r2SCAN+rVV10 run on Si(110) surface with all other sites capped by H, band of the Si-H stretch of SiH bonded to three Si (one mode per cell) at the reacting site after the step SiH3* → SiH* + H2(g) (at two bonded surface atoms (Si-SiH3 and Si-H)), slab model with a cell area of 1.3 nm² (remark: the product may have lower forms) finished: harmonic wavenumber = 2160 1/cm, anharmonic frequency (Morse estimate) = 2081 1/cm, harmonic frequency of the deuterated isotopologue (D replacing H) = 1553 1/cm
rev-vdW-DF2 run on (101)-oriented alpha-cristobalite SiO2 with 4.9 Q3 Si-OH surface sites per nm², band of the symmetric C-H stretch of CH2 bonded to C and N (the higher in wavenumber of 2 such; one mode per cell) at the reacting site after the step O-H* + Hf(NEtMe)4 → O-Hf(NEtMe)3* + HNEtMe, slab model with a cell area of 1.6 nm² (remark: such values missed their lab check in r2SCAN+rVV10; the product may have lower forms) finished: harmonic wavenumber = 2862 1/cm